Calculated properties

NiAs-type IrSn (P63/mmc), (20-21) surface
functional: r²SCAN
surface energy: 1.6 J m⁻²